Calculated properties

SrSiO3 in P-1, interstitial Sr, in the growth that favours it most
functional: r2SCAN with HSE06 band edges
remark: further charges may be stable
formation energy (charge +2, Fermi level at VBM): -4.60 eV
formation energy (charge +1, Fermi level at VBM): 0.13 eV
formation energy (charge 0, Fermi level at VBM): 5.84 eV

Ni2FeGa in Fm-3m, (111) surface, ending in half a plane of Ga over Ni
functional: r²SCAN
work function: 4.78 eV

Ag2Al2Se3S in C2, F on S's site
functional: r2SCAN with HSE06 band edges
FWHM at 300 K of the luminescence from hole capture by a centre of charge -1: 0.36 eV

NiTaSbO6 in P42/mnm, no. 136, random alloy
functional: r2SCAN+U
ΔE_f: -2.20 eV atom⁻¹

zinc-blende AlAs in F-43m, As vacancy
functional: HSE
zero-phonon line energy E_ZPL for capture of a hole by the defect with charge 0: 1.45 eV
E_rel (h⁺ capture at q = 0): 0.42 eV
mean energy of the phonons coupled to hole capture by a centre of charge 0: 26 meV
lower limit of the Huang-Rhys parameter for hole capture at q = 0: 15.9
classical nonradiative hole-trapping barrier (defect charge 0 before capture): 0.64 eV
PL peak position for radiative hole capture by the 0 charge state: 1.03 eV

HfCoSi(001) in Pnma, no. 62, terminated by Co over Si
functional: r²SCAN
out-of-plane displacement of outer cobalt atoms (positive away from the slab centre): -0.12 Å

TaON in C2/m, (010) surface, ending in TaON over TaON
functional: r²SCAN
filled surface-state level above E_v: 0.65 eV
scalar surface stress ½ Tr f (positive if tensile): 3.0 N/m

Suzuki phase Na6CdCl8, substitutional Li on the Cd site
functional: r2SCAN with HSE06 band edges
(1+/0) CTL above the VBM: 0.24 eV
(1+/0) CTL below the CBM: 5.35 eV
(0/1−) CTL above the VBM: 0.90 eV
(0/1−) CTL below the CBM: 4.70 eV

BaAg3Al2 in Cmcm, (100) surface, ending in BaAg over AgAl
functional: r²SCAN
work function: 2.86 eV

silver tetrathiophosphate in Pmn21, no. 31, self-trapped hole
functional: r²SCAN
remark: no self-trapped carrier was found
E_trap: 0.00 eV

α-aluminum oxide in R-3c, no. 167, native Al interstitial
functional: r2SCAN with HSE06 band edges
remark: further charges may be stable
zero-phonon line energy E_ZPL for capture of a hole by the defect with charge +1: 6.49 eV
E_rel (h⁺ capture at q = +1): 2.20 eV
mean energy of the phonons coupled to hole capture by a centre of charge +1: 73 meV
lower limit of the Huang-Rhys parameter for hole capture at q = +1: 30.0
classical nonradiative hole-trapping barrier (defect charge +1 before capture): 2.10 eV
PL peak position for radiative hole capture by the +1 charge state: 4.29 eV

CaF2 in Pnma, Cl on F's site, site 4c at 0.48 0.25 0.84
functional: r2SCAN with HSE06 band edges
(3+/2+) CTL above the VBM: 0.18 eV
(3+/2+) CTL below the CBM: 9.84 eV
(2+/1+) CTL above the VBM: 1.44 eV
(2+/1+) CTL below the CBM: 8.58 eV
(1+/0) CTL above the VBM: 1.65 eV
(1+/0) CTL below the CBM: 8.37 eV